Calculated properties

Task: estimate the r²SCAN+rVV10 result for an unsupported 6-cation-layer Hf0.5Zr0.5O2 (-111) slab cleaved from the monoclinic P21/c phase (Hf and Zr in alternate planes, with 2 H2O taken up on each face, doped with 1 Ge for Hf per 44 Å² cell, dopants in the outermost cation layer at the face with the higher vacuum level before doping) (remark: this method missed its lab check; includes a lasting rearrangement of the host).
Answer: segregation energy of germanium relative to the middle of the film, negative if favourable -0.666 eV per Ge